DFT results

| formula | space group | system | method | remark | result |
|---|---|---|---|---|---|
| Mo₄S₂Se₃Te₃ | P1, #1 | substitutional arsenic on the tellurium site (As_Te) (site 3 of 3), 1 out of 6 | DFT-LDA | doubtful: it includes the strain energy of another functional's geometry | substitution energy 0.66 eV |
| RbFeO6I | P312 | - | GGA-PBEsol | - | bulk modulus 57 GPa |
| GaSc₃Y₂N₆ | C2/m, #12 | (100) surface plane, 13.7 Å thick film | r²SCAN | - | electron affinity 2.27 eV |
| Sn₂Pt | P2₁/c, #14 | (010) surface plane, 13.1 Å thick film | r²SCAN+SOC | - | density of states within about 0.2 eV of the Fermi level 0.403 states/eV per atom |
| In₂RhIr | P4/mmm, #123 | substitutional silver on the rhodium site (Ag_Rh), 1 out of 8 | HISS | - | density of states within about 0.4 eV of the Fermi level 0.304 states/eV per atom |
| Gd2CuO4 | I4/mmm | (100) surface, 7.7 Å film | r²SCAN | - | work function 4.61 eV |
| Bi₂CdBa₂ | Cmc2₁, #36 | (100) surface plane, 5.0 Å thick film | HSE | - | ionization potential 3.00 eV |
| elemental iron | Fm3̄m, #225 | (111) surface plane, 9.8 Å thick film | DFT-LDA | doubtful | net magnetic moment 0.00 μB per atom |
| In₃AgCu₂Mg₆Ba₃ | Fmm2, #42 | - | PET-OMAD-S (machine-learned potential) | doubtful: it relaxed to a cell whose proportions differ from the given one's by over 8% | transverse speed of sound in a polycrystal 1.174 km/s; elastic Debye temperature 132.9 K |
| NiFr₂Cl₆ | Fm3̄m, #225 | - | EV93 | - | mean electron effective mass 1.70 electron masses |
| cadmium diarsenide | I4₁22, #98 | substitutional vanadium on the cadmium site, 1 out of 16 | r²SCAN | - | lattice constant a 8.053 Å; lattice constant c 4.676 Å; mean distance from the doped site to its 4 nearest neighbours 2.631 Å; change in volume per atom -0.646 % |
| CuAg₃Pd₁₂ | P4/mmm, #123 | - | r²SCAN | - | lattice constant a 3.926 Å; lattice constant c 15.68 Å |